Calculated properties

* bare Ru(0001) surface, band of the skeletal bend at CH bonded to two C and Ru (mixed with the antisymmetric Ru-C stretch of CH bonded to two C and Ru; the 3rd highest in wavenumber of 4 such; 2 modes per cell) at the reacting site after the step RuCp2 → C10H9Ru* + H* (RuCp2 dissociates at a C-H bond of a ring), supercell cross-section 1.0 nm²: r2SCAN+rVV10 (remark: such values missed their lab check in r2SCAN+rVV10; the product may have lower forms) intensity-weighted average harmonic wavenumber 608 cm⁻¹, ν̃_harm with H replaced by ²H 546 cm⁻¹
* α-cristobalite SiO2(101) with 4.9 single silanols per nm², gain peak (mostly the O-H stretch of weakly hydrogen-bonded OH bonded to Si; the higher in wavenumber of 2 such) in the infrared difference spectrum (after less before, reacting groups only, field normal to the surface, 20 cm-1 line width) of the step O-MoOCl3* + H2O → O-MoOCl2(OH)* + HCl (earlier: MoOCl4 binds at O-H and loses Cl as HCl), 1.6 nm² cell: r2SCAN+rVV10 (remark: such values missed their lab check in r2SCAN+rVV10; the product may have lower forms) harm. freq. 3704 cm⁻¹
* adsorbate-free Si(001)-(2x1), band of the antisymmetric Ge-H stretch of GeH2 bonded to two Ge (mixed with the Ge-H stretch of GeH2 bonded to Ge; one mode per cell) at the reacting site after the step Ge2H6(g) → Ge2H5* + H* (at the two atoms of one dimer (bare Ge and bare Ge)), supercell cross-section 2.4 nm²: rev-vdW-DF2 (remark: the product may have lower forms) harm. freq. 2043 cm⁻¹
* bare Mo(110) surface, band of the bend of NH bonded to C and two Mo (the 2nd highest in wavenumber of 3 such; one mode per cell) at the reacting site after the step aniline → NHPh* + H* (aniline dissociates at a bond to H), supercell cross-section 1.1 nm²: r2SCAN+rVV10 (remark: such values missed their lab check in r2SCAN+rVV10; the product may have lower forms) harm. freq. 769 cm⁻¹
* β-Si3N4(0001) surface terminated with 6.0 NH2 and 6.0 NH per nm², band of the N-H stretch of hydrogen-bonded NH bonded to two Si (the lower in wavenumber of 2 such; one mode per cell) at the reacting site before the step N-H* + N-Hf(NH2)3* → (N)2Hf(NH2)2* + NH3 (earlier: HfCl4 binds at N-H and loses Cl as HCl, then NH3 replaces the grafted group's Cl with NH2, releasing HCl (three times)), supercell cross-section 1.5 nm²: rev-vdW-DF2 (remark: such values missed their lab check in r2SCAN+rVV10) harm. freq. 2986 cm⁻¹
* wurtzite aluminum nitride (P63mc), H–vacancy defect pair (H_i–V_N), charge -2, Cs symmetry, local vibrational mode: the 2nd highest of 3: HSE06 at r2SCAN's lattice harm. freq. 1440 cm⁻¹
* hydroxylated monoclinic HfO2(-111), with 2.3 terminal OH and 2.3 bridging OH per nm², band of the bend of CH bonded to two C and Hf (mixed with the C-C stretch of CH bonded to two C and Hf; the 3rd highest in wavenumber of 6 such; 4 modes per cell) at the reacting site after the step O-H* + HfCp2Cl2 → O-Hf(C5H5)2Cl* + HCl, 1.3 nm² cell: r2SCAN+rVV10 (remark: such values missed their lab check in r2SCAN+rVV10; the product may have lower forms) intensity-weighted average harmonic wavenumber 1093 cm⁻¹
* hydroxyl-covered (0001) face of alpha-Al2O3 with 15.3 bridged OH groups/nm², band of the O-H stretch of hydrogen-bonded OH bonded to two Al (the higher in wavenumber of 2 such; one mode per cell) at the reacting site before the step O-H* + O-Hf(OH)3* → (O)2Hf(OH)2* + H2O (earlier: HfCl4 binds at O-H and loses Cl as HCl, then H2O replaces the grafted group's Cl with OH, releasing HCl (three times)), supercell cross-section 1.4 nm²: rev-vdW-DF2 (remark: such values missed their lab check in r2SCAN+rVV10) harm. freq. 3532 cm⁻¹
* a-InGaZnO4 surface at a coverage of 6.9 OH/nm², band of the Zr-Cl stretch of Cl bonded to Zr (one mode per cell) at the reacting site before the step O-ZrCl3* + H2O → O-ZrCl2(OH)* + HCl (earlier: ZrCl4 binds at O-H and loses Cl as HCl), supercell cross-section 1.2 nm²: r2SCAN+rVV10 (remark: such values missed their lab check in r2SCAN+rVV10; one small patch, and a learned potential made the glass; other bonds also changed, which the equation doesn't show) harm. freq. 409 cm⁻¹, ν̃_harm with H replaced by ²H 407 cm⁻¹
* wurtzite gallium nitride (P63mc), Li–B defect pair (LiGa–BGa), charge -2, C1 symmetry, local vibrational mode: the 4th highest of 8 found about its light atoms, mostly of atoms other than the defect's B, in a phonon gap: r²SCAN (remark: its lab check passed, but had no case like this; further local modes may be missing) harm. freq. 498 cm⁻¹, mode wavenumber in the harmonic approximation (defect B as B-10 rather than B-11) 500 cm⁻¹